## dissociation of gaseous RuOBr$_3$⁺ into RuBr$_3$ and O⁺
ωB97M-V//ωB97X-D3(BJ) results
remark: not checked against measurements
dissociation energy at 0 K: 8.23 eV

## gas-phase fragmentation of AgBr⁺ to Br⁺ and neutral Ag
ωB97M-V//ωB97X-D3(BJ) results
remark: not checked against measurements; includes a large, rough spin-orbit shift
dissociation energy at 0 K: 5.38 eV

## the gas-phase dissociation IrFCl2⁻ → IrCl2⁻ + F
ωB97M-V//ωB97X-D3(BJ) results
remark: not checked against measurements
dissociation energy at 0 K: 3.49 eV

## the gas-phase dissociation Hf(NMe2)3(NEtMe)⁺ → Hf(NMe2)2(NEtMe) + NMe2⁺
ωB97M-V//ωB97X-D3(BJ) results
remark: not checked against measurements; a ground state's spin is unsure; the ion is taken intact, though it has a lower isomer
dissociation energy at 0 K: 6.10 eV

## dissociation of gaseous SnH$_3$(CF$_3$)⁺ into SnH$_2$(CF$_3$) and H⁺
ωB97M-V//ωB97X-D3(BJ) results
remark: not checked against measurements
dissociation energy at 0 K: 6.77 eV

## gas-phase dissociation isoprene⁺ → CH3C(CH2)CHCH⁺ (rearranged) + H, parent molecule: 2-methyl-1,3-butadiene
ωB97M-V//ωB97X-D3(BJ) results
remark: not checked against measurements
dissociation energy at 0 K: 2.88 eV

## the gas-phase dissociation TeCl(OiPr)⁻ → Te(OiPr) + Cl⁻
ωB97M-V//ωB97X-D3(BJ) results
remark: not checked against measurements
dissociation energy at 0 K: 1.10 eV

## MnOF⁻ + F dissociation channel of isolated MnOF$_2$⁻
ωB97M-V//ωB97X-D3(BJ) results
remark: not checked against measurements; the double hybrid and the other functionals disagree
dissociation energy at 0 K: 4.83 eV

## gas-phase dissociation AlCl2(SMe)⁻ → AlCl(SMe)⁻ + Cl
ωB97M-V//ωB97X-D3(BJ) results
remark: not checked against measurements
dissociation energy at 0 K: 3.85 eV

## the gas-phase dissociation YCl3(NH3)⁺ → YCl2(NH3)⁺ + Cl
ωB97M-V//ωB97X-D3(BJ) results
remark: not checked against measurements
dissociation energy at 0 K: 1.23 eV

## unimolecular decomposition of the free TiClBr cation to Cl + TiBr⁺
ωB97M-V//ωB97X-D3(BJ) results
remark: not checked against measurements
dissociation energy at 0 K: 3.79 eV

## gas-phase dissociation Pt(MeCp)Me3⁻ (rearranged) → Pt(MeCp)Me2 + CH3⁻
ωB97M-V//ωB97X-D3(BJ) results
remark: not checked against measurements
dissociation energy at 0 K: 2.40 eV